Calculated properties

1. Ru3Pd2Ge2Si3 (Cmmm): PBE (remark: doubtful: it includes the strain energy of another functional's geometry) formation energy from the elements -0.3 eV/atom
2. WMo3S3Se5 (P3m1), +1.5% shear strain between [0001] and [1-100]: PET-MAD-S 1.6+D3(BJ) (machine-learned potential) E(ε) − E(0) 0.203 meV/atom, shear stress component 0.236 GPa